DFT results

RhO(hfac)(ads) → Rh(hfac)(ads) + O(ads) on Rh(211) (hfac: hexafluoroacetylacetonate) was studied in rev-vdW-DF2, where its Rh-O separation at the saddle point for the dissociating bond equals 2.84 Å, its ν_imag of the transition state (magnitude, slab frozen) equals 169 cm^-1, its q_Bader(ads) at the TS equals -1.34 e and its zero-point vibrational energy correction to the forward reaction barrier equals -0.01 eV.